monoclinic F7Fe3O (space group P2/m) by r2SCAN+U -> formation energy -2.47 eV per atom
tetragonal Mn2O5Si (space group I41/a) by r2SCAN -> formation energy -2.36 eV per atom
monoclinic In6Nb3Si (space group Cm) by r2SCAN -> formation energy -0.17 eV per atom
BaSn2As2 (space group P42mc) by r2SCAN+rVV10 -> formation energy -0.62 eV per atom
monoclinic InSbSe5Si (space group P21/c) by r2SCAN+rVV10 -> formation energy -0.44 eV per atom
monoclinic InTe3V (space group P21/m) by r2SCAN+rVV10 -> formation energy -0.42 eV per atom
Bi2WTe5 (space group P-1) by r2SCAN+rVV10 -> formation energy -0.17 eV per atom
monoclinic Mn6Nb2V (space group Cm) by r2SCAN -> formation energy 0.03 eV per atom